Formula; Space group; Functional; Shear modulus [GPa]; Young's modulus [GPa]
NbMn3Os; P21; r2SCAN; 46; 124
Ba8MgCr2TiRu4O24; P4/mmm; r2SCAN; 103; 255